Calculated properties

Q: What does rev-vdW-DF2 give for CF$_{3}$(ads) on Ru(0001)?
A: The shortest bond from adsorbate C to surface Ru is 2.10 Å and the longest F-C bond length within the adsorbate is 1.46 Å.